Relaxed structures from a DFT study of Ga on Si's site near the interface of SiO2 on the polar faces of Al0.25Ga0.75N

They can include metastable forms and reference structures, such as a clean host or a free molecule. Learned potentials proposed many of the starting structures, and made any amorphous part.

A periodic cell (Al40Ga119H12N150O146Si65, charge -1), relaxed in HSE06:
532
Lattice="11.0371 11.4701 0 -11.9201 11.4701 0 0.8757 -0.6175 24.9292" pbc="T T T"
N -2.994 7.173 0.518
N -9.18 8.835 0.457
N 2.307 8.831 0.455
N -3.422 18.641 0.482
N -6.858 11.062 0.606
N 4.627 11.059 0.596
N -2.077 4.155 0.697
N 3.295 5.711 0.728
N 0.16 6.443 0.715
N -6.064 7.932 0.706
N 5.425 7.927 0.696
N -2.516 15.622 0.691
N -5.681 16.358 0.749
N 2.852 17.182 0.732
N -0.279 17.911 0.718
N 5.795 16.359 0.757
N -1.107 1.131 0.939
N 1.034 3.391 0.859
N -0.723 9.559 0.851
N -3.698 10.322 0.872
N 7.788 10.316 0.853
N -10.037 11.884 0.878
N 1.447 11.884 0.871
N -1.547 12.599 0.936
N -4.696 13.372 0.879
N 6.784 13.372 0.877
N 0.594 14.86 0.855
N -1.162 21.032 0.852
N -7.784 14.16 0.96
N 3.693 14.159 0.954
Ga -1.186 7.709 1.244
Ga -7.389 9.299 1.232
Ga 4.097 9.296 1.223
Ga -1.625 19.18 1.237
Ga -0.324 4.697 1.348
Ga -3.453 5.4 1.268
Ga 1.922 7.03 1.273
Ga -4.264 8.511 1.327
Ga 7.224 8.505 1.307
Al -10.424 10.064 1.288
Al 1.057 10.062 1.277
Ga -8.176 12.317 1.328
Ga 3.307 12.313 1.32
Ga -0.765 16.164 1.346
Ga -3.89 16.874 1.25
Ga 1.48 18.501 1.278
Ga -2.466 2.391 1.415
Ga 2.789 3.969 1.432
Al 5.02 6.168 1.38
Al -1.989 10.852 1.446
Al 9.489 10.852 1.443
Ga -5.13 11.555 1.367
Ga 6.355 11.551 1.355
Ga -2.906 13.859 1.413
Ga 2.348 15.437 1.432
Al 4.576 17.639 1.387
Al 0.592 1.653 1.466
Al 0.154 13.121 1.46
Ga -6.011 14.639 1.508
Ga 5.466 14.636 1.507
N -1.202 7.721 3.218
N -7.369 9.229 3.23
N 4.113 9.228 3.219
N 1.107 9.983 3.196
N -3.881 16.921 3.239
N -1.642 19.192 3.214
N 0.666 21.454 3.205
N 0.631 1.646 3.327
N -0.306 4.692 3.29
N -3.44 5.451 3.252
N 5.011 6.219 3.277
N 1.976 7.014 3.255
N -4.317 8.485 3.271
N 7.165 8.484 3.254
N -2.029 10.794 3.316
N 9.45 10.796 3.313
N -5.143 11.56 3.313
N 6.339 11.56 3.303
N -8.19 12.326 3.295
N 3.291 12.326 3.287
N 0.19 13.115 3.321
N -0.747 16.162 3.288
N 4.568 17.69 3.285
N 1.534 18.486 3.261
N 2.811 3.998 3.363
N -2.942 13.876 3.353
N 8.537 13.878 3.355
N -6.007 14.678 3.417
N 5.472 14.677 3.416
N 2.371 15.47 3.362
Ga -2.082 4.212 3.933
Al 3.267 5.751 3.908
Ga 0.168 6.484 3.878
Ga -2.96 7.224 3.904
Al -6.052 7.99 3.875
Al 5.429 7.989 3.864
Al 2.39 8.761 3.88
Ga -0.689 9.501 3.865
Ga -3.813 10.276 3.923
Ga 7.665 10.274 3.914
Ga -6.901 11.022 3.927
Ga 4.58 11.021 3.917
Ga -9.967 11.8 3.882
Ga 1.514 11.797 3.873
Ga -1.591 12.594 3.929
Ga 9.887 12.596 3.931
Ga 3.685 14.126 3.948
Ga 0.593 14.908 3.946
Ga -2.525 15.682 3.925
Al -5.596 16.449 3.922
Al 5.882 16.447 3.927
Al 2.824 17.221 3.913
Ga -0.274 17.954 3.877
Ga -3.403 18.693 3.894
Al 1.946 20.231 3.889
Ga -1.133 20.972 3.864
Ga 1.034 3.44 3.951
Ga -4.706 13.345 3.973
Ga 6.774 13.345 3.97
Ga -7.795 14.129 3.951
N 3.242 5.758 5.804
N 0.193 6.456 5.845
N -6.056 8.03 5.783
N 5.424 8.029 5.771
N 2.414 8.742 5.799
N -0.694 9.513 5.808
N -9.975 11.814 5.824
N 1.504 11.813 5.814
N -5.588 16.448 5.814
N 5.891 16.448 5.819
N 2.798 17.231 5.813
N -0.248 17.927 5.848
N -3.389 18.721 5.843
N 1.97 20.213 5.814
N -1.136 20.986 5.809
N 1.001 3.45 5.879
N -2.029 4.22 5.875
N -2.945 7.251 5.854
N -3.847 10.312 5.877
N 7.632 10.311 5.867
N -6.873 11.011 5.888
N 4.607 11.011 5.876
N -1.595 12.585 5.86
N 9.886 12.587 5.862
N -4.722 13.312 5.904
N 6.759 13.316 5.901
N -7.8 14.124 5.886
N 3.68 14.124 5.881
N 0.561 14.919 5.872
N -2.472 15.688 5.868
Al 1.937 6.986 6.413
Al 4.151 9.257 6.445
Ga -2.035 10.781 6.449
Ga 9.439 10.786 6.443
Al -0.73 16.171 6.449
Al 1.493 18.456 6.423
Ga 0.624 1.628 6.473
Ga 2.788 3.966 6.457
Al -0.286 4.706 6.458
Ga -3.392 5.469 6.521
Ga 5.016 6.254 6.501
Ga -1.162 7.747 6.469
Ga -4.295 8.51 6.501
Ga 7.18 8.51 6.494
Al -7.328 9.257 6.454
Ga 1.067 10.033 6.452
Al -5.146 11.56 6.486
Al 6.333 11.562 6.476
Ga -8.214 12.316 6.479
Ga 3.265 12.314 6.471
Ga 0.182 13.095 6.463
Ga -2.931 13.87 6.454
Ga 8.55 13.873 6.458
Ga -6.017 14.662 6.485
Ga 5.461 14.661 6.488
Ga 2.347 15.432 6.455
Ga -3.834 16.939 6.512
Ga 4.577 17.721 6.505
Ga -1.611 19.218 6.457
Ga 0.622 21.507 6.457
N -0.284 4.681 8.339
N 1.942 6.96 8.301
N -0.728 16.144 8.329
N 1.498 18.438 8.325
N 0.661 1.585 8.413
N 2.82 3.926 8.387
N -1.182 7.775 8.413
N -7.289 9.235 8.365
N 4.192 9.236 8.35
N -10.401 10.1 8.421
N 1.083 10.096 8.405
N -2.024 10.768 8.382
N 9.45 10.774 8.375
N -5.149 11.58 8.379
N 6.335 11.587 8.364
N -8.236 12.36 8.429
N 3.243 12.361 8.415
N 0.214 13.055 8.397
N -2.935 13.859 8.37
N 8.551 13.863 8.373
N -6.045 14.702 8.433
N 5.432 14.705 8.437
N 2.379 15.394 8.386
N -1.635 19.247 8.401
N -3.435 5.45 8.47
N -6.409 6.252 8.495
N 5.068 6.253 8.489
N -4.332 8.485 8.463
N 7.142 8.486 8.454
N -3.874 16.921 8.459
Ga 2.395 8.754 8.914
Al 3.684 14.146 8.939
Al -7.794 14.154 8.935
Ga -0.316 17.938 8.935
Ga 1.952 20.236 8.914
Ga 1.041 3.403 9.032
Ga -2.049 4.175 9.018
Ga 3.28 5.697 9.035
Ga 0.149 6.474 8.955
Ga -3.804 10.286 8.998
Ga 7.668 10.289 8.99
Ga -6.907 11.046 9.027
Ga 4.575 11.047 9.01
Al -9.95 11.849 9.043
Al 1.525 11.846 9.03
Ga -1.599 12.575 8.963
Ga 9.879 12.576 8.971
Ga -4.704 13.385 9.018
Ga 6.778 13.388 9.014
Ga 0.599 14.864 9.026
Ga -2.495 15.641 9.008
Ga 2.845 17.157 9.029
Ga -2.946 7.244 9.107
Ga -0.674 9.545 9.086
Al -5.592 16.428 9.124
Al 5.887 16.426 9.139
Ga -3.401 18.717 9.101
Ga -1.138 21.014 9.069
Al -6.043 8.012 9.153
Al 5.428 8.015 9.155
N 2.383 8.671 10.823
N -7.821 14.198 10.767
N 3.653 14.189 10.773
N -2.032 4.119 10.925
N 0.191 6.496 10.879
N -3.765 10.295 10.913
N 7.71 10.298 10.899
N 1.549 11.887 10.947
N -1.613 12.594 10.863
N 9.876 12.591 10.872
N -2.476 15.581 10.915
N -0.277 17.965 10.857
N 1.929 20.166 10.853
N 0.999 3.323 10.972
N 3.219 5.717 11.011
N -2.923 7.246 11.045
N -6.935 11.025 11.008
N 4.565 11.039 10.978
N -9.911 11.867 10.993
N -4.659 13.388 10.966
N 6.83 13.401 10.955
N 0.557 14.792 10.967
N 2.771 17.199 11.009
N -3.377 18.72 11.039
N -6.122 8.082 11.141
N 5.355 8.085 11.143
N -0.615 9.592 11.076
N -5.588 16.4 11.069
N 5.878 16.406 11.098
N -1.087 21.056 11.063
Al 1.912 6.964 11.243
Al 1.443 18.428 11.168
Al 0.566 1.557 11.544
Ga -0.27 4.687 11.53
Ga -10.301 10.06 11.529
Ga -2.019 10.834 11.53
Ga 9.438 10.839 11.546
Ga -5.112 11.583 11.507
Ga 6.369 11.594 11.496
Ga 3.358 12.448 11.492
Ga -8.096 12.479 11.511
Al 0.12 13.016 11.53
Al -2.889 13.845 11.536
Al 8.595 13.85 11.539
Ga -0.715 16.148 11.513
Ga 2.761 3.895 11.64
Ga 1.237 10.078 11.595
Ga 5.383 14.546 11.575
Ga -6.093 14.561 11.566
Ga 2.318 15.357 11.636
Ga -3.755 16.88 11.644
Ga -3.31 5.412 11.663
Ga -1.116 7.755 11.737
Ga -4.241 8.545 11.675
Ga 7.221 8.556 11.676
Al -7.522 9.339 11.665
Al 3.935 9.37 11.665
Ga -1.583 19.215 11.729
Ga 4.99 6.215 11.798
Ga 4.539 17.69 11.799
O 2.659 9.989 12.925
O -6.874 13.432 13.018
O 4.636 13.466 13.028
O -8.729 9.709 13.125
O 0.281 0.998 13.17
H 2.788 3.737 13.159
O -0.199 12.448 13.154
O -2.603 13.614 13.227
O 8.911 13.633 13.226
H 2.363 15.261 13.16
H -1.361 19.325 13.246
O -0.131 5.157 13.269
H -0.938 7.86 13.26
O -4.98 11.395 13.276
O 6.599 11.49 13.258
O -0.541 16.611 13.253
O -2.815 5.244 13.388
O -3.933 8.923 13.441
O 7.567 8.965 13.428
O -3.225 16.715 13.359
O 5.047 5.853 13.591
O 4.521 17.546 13.629
O -2.383 11.053 13.694
O 9.149 11.056 13.668
Si -1.614 12.565 13.929
Si 9.891 12.576 13.925
Si -3.96 10.418 14.016
Si 7.547 10.457 14.012
Si -1.43 5.244 14.203
O 3.255 7.552 14.235
Si -1.845 16.701 14.178
Si -6.735 13.711 14.633
Si 4.755 13.725 14.644
Si -8.454 9.254 14.708
Ga 2.965 9.291 14.668
O 2.793 19.136 14.703
Si 4.102 6.314 14.828
O 4.604 10.004 14.775
O -5.542 14.832 14.752
O 5.903 14.894 14.795
O -7.051 9.975 14.981
Si 3.682 17.804 14.978
O 3.269 14.146 15.143
O -1.328 4.017 15.246
O 2.981 5.178 15.193
O -1.447 6.56 15.188
O -8.2 14.145 15.162
O -1.767 15.472 15.219
O 2.553 16.658 15.224
O -1.848 18.016 15.16
O -0.862 1.456 15.472
O -4.518 10.49 15.542
O 7.029 10.567 15.543
O -6.329 12.448 15.541
O -1.305 12.927 15.47
O 5.185 12.484 15.557
O 1.137 3.203 15.668
O 0.696 14.69 15.703
Si 2.668 3.723 15.804
O -9.597 9.565 15.817
Si 5.431 10.898 15.791
Si 2.237 15.185 15.816
O -3.76 5.567 15.928
Si -6.066 10.897 15.866
O -4.193 17.048 15.857
Si -0.426 2.943 16.008
O 1.793 9.472 15.983
Si -0.873 14.413 16.009
Si -4.832 15.538 16.036
Si 6.655 15.521 16.092
O 4.969 6.59 16.24
Si -2.573 6.651 16.323
Si -3.003 18.126 16.265
O -6.452 6.528 16.353
O 8.623 8.253 16.515
O -2.918 8.232 16.601
O -1.016 21.115 16.638
O -0.664 9.646 16.747
O -3.827 14.484 16.739
O 7.683 14.46 16.744
O -6.052 15.758 17.08
O 5.475 15.7 17.193
Si 0.512 20.862 17.152
Si 0.87 9.36 17.256
Si 9.456 9.38 17.343
O 4.928 10.555 17.297
O 2.906 3.789 17.381
Si -2.1 9.371 17.434
O -6.491 10.572 17.381
O 2.527 15.247 17.383
O -0.871 3.023 17.577
Si 5.522 5.791 17.573
O 8.598 10.722 17.646
O -1.341 14.513 17.57
O -2.982 10.709 17.714
Si 5.129 17.198 17.691
O -2.501 17.626 17.721
O -2.038 6.149 17.769
O 0.624 19.401 17.896
O 0.938 7.905 18.029
Si -2.425 2.938 18.079
Si -2.897 14.435 18.072
O -10.073 10.532 18.235
O 1.317 10.505 18.344
O 6.86 6.282 18.422
O -4.584 6.244 18.526
Si 3.097 4.61 18.732
O 4.335 5.655 18.655
Si 2.662 16.057 18.748
Si 4.903 10.991 18.848
O 3.923 17.079 18.751
O -2.048 20.372 18.84
Si -3.071 5.743 18.947
O -1.693 8.912 18.939
Si -6.555 11.011 18.93
O 8.412 13.033 18.88
O -3.083 13.063 18.885
Si -3.56 17.249 18.887
O 1.792 5.516 19.036
Si -3.497 11.519 19.036
Si 7.996 11.486 18.962
O 1.362 16.998 18.962
O -2.911 4.131 19.078
O -7.476 12.341 19.088
O 3.997 12.33 19.07
O -3.397 15.638 19.055
O 6.423 11.383 19.175
Si 1.334 7.037 19.343
O -5.064 11.436 19.305
Si 0.907 18.521 19.256
O 3.404 3.425 19.782
O -7.066 9.717 19.785
O 4.405 9.719 19.752
Si -10.26 11.094 19.757
O 2.903 14.867 19.801
Si 1.195 11.071 19.852
O 2.083 1.171 19.97
O 1.638 12.616 20.034
O 2.119 19.268 20.017
O 2.577 7.791 20.05
Si -8.35 13.318 20.058
Si 3.125 13.289 20.063
Si 9.933 9.833 20.173
O 11.165 10.868 20.179
O -3.077 17.976 20.246
O -0.392 18.338 20.231
O -2.597 6.451 20.316
Si -1.576 9.839 20.268
O -2.842 10.823 20.346
O -0.321 10.842 20.334
O 8.63 10.762 20.269
O 0.076 6.852 20.369
Si -8.245 9.091 20.71
Si 3.256 9.093 20.718
O -9.366 10.252 20.804
O 2.137 10.245 20.87
Si -1.783 18.583 21.015
Si -1.335 7.102 21.096
O -1.898 20.174 21.305
O -1.505 8.688 21.38
O -7.579 13.345 21.476
O 3.934 13.345 21.459
O -6.147 11.206 22.115
O 5.359 11.206 22.103
O -7.86 8.643 22.23
O 3.655 8.651 22.242
O -1.862 17.914 22.522
O -1.411 6.446 22.606
Si -6.683 12.63 22.59
Si 4.812 12.626 22.581
O 5.356 4.199 23.234
O -5.353 8.635 23.184
O 6.157 8.633 23.181
O 4.911 15.669 23.241
O 0 4.282 23.3
O 1.573 7.309 23.263
O -0.45 15.766 23.296
O 1.109 18.785 23.27
O -1.269 1.921 23.395
O -2.701 4.098 23.404
O 2.761 4.7 23.357
O -4.097 6.248 23.425
O 7.396 6.252 23.406
O -5.489 13.413 23.362
O -1.7 13.388 23.388
O 5.995 13.414 23.366
O -3.141 15.561 23.395
O 2.317 16.172 23.358
O 1.547 0.872 23.521
Ga -5.464 10.374 23.547
Ga 6.028 10.371 23.538
O 1.106 12.331 23.516
O 4.68 6.612 23.558
O -2.78 8.321 23.621
O 8.742 8.326 23.577
Si 2.72 8.372 23.556
O 10.343 10.344 23.639
O -3.721 10.9 23.601
O 7.772 10.902 23.591
O 4.227 18.084 23.564
Si 2.261 19.846 23.559
Ga 1.198 5.571 23.688
Si -2.545 6.737 23.716
O -9.452 9.866 23.688
O 2.03 9.855 23.696
O -1.152 10.336 23.651
O -7.801 12.147 23.738
O 3.684 12.136 23.72
Ga -4.903 15.183 23.727
Ga 6.574 15.185 23.733
Ga 0.757 17.041 23.694
Si -2.967 18.209 23.669
Si -1.268 3.464 23.81
Si -1.708 14.93 23.805
Ga -0.198 0.59 23.889
Si 4.209 5.077 23.858
Si -5.339 7.237 23.862
Si 6.153 7.232 23.852
Ga -0.638 12.05 23.884
Si 3.765 16.547 23.862
Si -2.622 9.848 24.035
Si 8.873 9.849 24.015
Si -9.197 11.418 24.05
Si 2.288 11.411 24.041
H 1.937 2.754 24.765
H 0.096 9.038 24.762
H -3.858 12.72 24.785
H 7.625 12.725 24.782
H 1.498 14.225 24.762
H -0.34 20.514 24.762
H -6.817 13.574 24.877
H 4.662 13.576 24.871
